Computed values

According to PBEsol+DMFT, pentavanadium octasulfide (V₅S₈) (C2/m, monoclinic) has a largest paramagnetic-state d-shell local moment at long times of 1.885 μ_B and a largest instantaneous d-shell magnetic moment of 2.357 μ_B.
At the PBEsol+DMFT level, substitutional Zn on the In site in C₂InSnTi₄ (P6̄m2, hexagonal) (1 of 4 replaced) shows a largest paramagnetic-state d-shell local moment at long times of 0.087 μ_B and a largest instantaneous d-shell magnetic moment of 1.580 μ_B.